Calculated properties

crystal	symmetry	method	formation enthalpy [eV/atom]
trigonal Cu<sub>3</sub>AsP	P-3m1	r2SCAN+rVV10	0.01